Formula, System, Theory, Remark, Result
A-La₂O₃, "germanium incorporated on the lanthanum sublattice (Ge_La), μ_tot(q = +1) = 0 μB, μ_tot(q = 0) = 1 μB", r2SCAN + one-dimensional multiphonon theory with HSE06 coupling, "one charge is never the lowest (negative U); from an extrapolated curve; other routes probably dominate; such values missed their lab check badly, and real capture can be far faster", electron capture cross section by direct multiphonon emission at 300 K for the defect in charge state +1 3.7e-16 cm²
an extra Fe atom in hydrogenated amorphous silicon nitride (SiN:H) with 20% H, "charge 0, mean over cells", HSE06 on r2SCAN geometries, "not checked against measurements; the glass is a bond-switching model; the glass settles at the lowest site, which raises the barrier; a lower path may be missing; the guest binds to a flaw of the glass in some cells", ΔE‡ for 10 Å migration from the lowest-energy site 2.81 eV